Simulation summary

compound & symmetry & system & theory & remark & result \\
\hline
HgCd5S3Se3 & P3m1 & - & DFT (r2SCAN) & - & E_f -0.7 eV atom⁻¹ \\
Zn3WN4 & I-42m & - & HSE06+BSE & - & n at 589 nm including e–h interaction 2.687 \\
CuZnAlSe₃ & Cm & - & PET-OMat-S+D3(BJ) (machine-learned potential) & - & Voigt–Reuss–Hill shear modulus 26.97 GPa; Young's modulus E in the Hill approximation 71.42 GPa; Poisson's ratio (Hill) 0.324; v_L (polycrystal) 4.558 km s⁻¹; polycrystalline transverse sound velocity 2.325 km s⁻¹; elastic Debye temperature θ_D 277.7 K \\
SrMgAg₂Ga₂ & P3̄m1 & - & PET-OMAD-S (machine-learned potential) & without LO-TO splitting & highest phonon wavenumber at q = 0 (without LO–TO splitting) 215 cm⁻¹ \\
Cd₂MgHg₂ZnS₆ & Cm & ε_biax = -2% in the (001) plane & DFT (PBEsol) & doubtful & average ε_∞ 6.876; directionally averaged long-wavelength refractive index 2.622 \\
PtCuGa2 & I-4m2 & - & DFT (PBEsol) & - & single-crystal elastic constant C13 114.0 GPa; single-crystal elastic constant C33 238.6 GPa; single-crystal elastic constant C44 39.96 GPa; Poisson's ratio (Hill) 0.400; v_L (polycrystal) 4.124 km s⁻¹; polycrystalline transverse sound velocity 1.685 km s⁻¹ \\
La4Cr4SeS & C2/m & - & DFT (r2SCAN) & not the ground state; doubtful & V/N 23 Å³/atom \\
Ti₃IrGa₅ & P6̄2m & - & DFT (r2SCAN) & - & crystal density 8.056 g cm⁻³; mean distance to the closest neighbouring atom 2.528 Å; lattice parameter a 6.484 Å; lattice parameter c 3.875 Å; mean Ti-site bond distance (CN = 15) 3.015 Å \\
RbCrS₂ & R3m & - & MS-PBEl & - & total magnetic moment per atom 0.8 μB/atom \\
silver metaborate & I4̄2d & - & DFT (r2SCAN) & - & electron band mass 0.48 m₀ \\
ScInPbCl6 & P312 & - & OFR2 & - & electron band mass 3.25 m₀ \\
LiAgIn₂Se₂S₂ & C2 & - & HSE12s & - & V/N 25 Å³/atom \\
YZn₃P₃ & P6₃/mmc & - & SOGGA11 & doubtful: it includes the strain energy of another functional's geometry & E_f -0.7 eV atom⁻¹ \\
Ge₂Sn₃S₄Se₆ & P3m1 & - & r2SCAN+D3(BJ) & without LO-TO splitting & highest phonon wavenumber at q = 0 (without LO–TO splitting) 353 cm⁻¹ \\
InAlN₂ & I4̄2d & -1% [001] uniaxial strain & BEEF-vdW & - & energy difference ΔE with respect to the unstrained lattice 0.501 meV atom⁻¹; axial stress under uniaxial loading (tensile positive) -1.164 GPa \\
In₃GaP₂Sb₂ & Cm & under an applied pressure of 2 GPa & r2SCAN+rVV10 & doubtful: the gap is so narrow that the bands may be crossed or inverted & theoretical smallest valence-to-conduction band gap at the same k-point 0.080 eV \\